Simulation summary

We ran r2SCAN+rVV10 on the band of the rock of CH3 bonded to Si (mixed with the antisymmetric Si-C stretch of CH3 bonded to Si; the 2nd highest in wavenumber of 3 such; 2 modes per cell) at the reacting site after the step Hf-O-H* + SiMe3(NMe2) → Hf-O-SiMe3* + HNMe2 (earlier: HfCl4 binds at O-H and loses Cl as HCl, then H2O replaces the grafted group's Cl with OH, releasing HCl (three times)) on α-cristobalite SiO2(101) with 4.9 single silanols per nm² (1.6 nm² cell) (remark: such values missed their lab check in r2SCAN+rVV10; the product may have lower forms) and found that its harmonic wavenumber (intensity-weighted mean) is 767 cm-1 and its harmonic wavenumber with D in place of H is 624 cm-1.